First-principles data

1. Ba4Pt2In3 (C2/m, no. 12): r²SCAN L* 76, a* (CIELAB colour) 2, b* value 10, colour coordinate C* (CIELAB) 10
2. Sc3SnCN (P-3m1): r²SCAN L* 74, a* (CIELAB colour) 1, b* value 7, colour coordinate C* (CIELAB) 7
3. Ca2Pd3CuSn4 (P-4m2, no. 115): r²SCAN L* 83, a* (CIELAB colour) -2, b* value 21, colour coordinate C* (CIELAB) 21
4. La3Ir2Ga3 (C2/m, no. 12): r²SCAN L* 78, a* (CIELAB colour) 0.00, b* value 3, colour coordinate C* (CIELAB) 3
5. ScHf3Cu2 (P4mm, no. 99): r²SCAN L* 79, a* (CIELAB colour) -4, b* value 2, colour coordinate C* (CIELAB) 5
6. ordered Sn2Se0.5S2.5 (C2/m, no. 12): r2SCAN+rVV10 L* 65, a* (CIELAB colour) -4, b* value -2, colour coordinate C* (CIELAB) 4
7. Sc2FeAuC (P4/mmm, no. 123): r²SCAN L* 73, a* (CIELAB colour) -3, b* value 3, colour coordinate C* (CIELAB) 4
8. MgMn4S8 (F-43m, no. 216): r²SCAN L* 62, a* (CIELAB colour) 1, b* value -5, colour coordinate C* (CIELAB) 5
9. Zr6IrAl2 (P-62m, no. 189): r²SCAN L* 77, a* (CIELAB colour) 3, b* value -2, colour coordinate C* (CIELAB) 3
10. CaLaRh4In2 (P-6m2, no. 187): r²SCAN L* 80, a* (CIELAB colour) 0.00, b* value 3, colour coordinate C* (CIELAB) 3
11. Ir2TiGe (I4/mmm, no. 139): r²SCAN L* 77, a* (CIELAB colour) 1, b* value -2, colour coordinate C* (CIELAB) 3
12. CaNiAs (P63/mmc): r²SCAN L* 70, a* (CIELAB colour) 6, b* value 1, colour coordinate C* (CIELAB) 6